Computed values

When the reaction Ga(C2H5)3(g) + NH2* → NH(Ga(C2H5)2)* + C2H6(g) (exchange with a surface group; the two bonds swap partners) at a surface In atom on otherwise bare InN(10$\bar{1}$0) (N-H at a neighbouring site, 1.61 nm² periodic surface cell) is calculated with r²SCAN+rVV10 (remark: other bonds change too; the surface rearranged as it relaxed), the length of the new Ga-N bond in the product is 1.79 Å.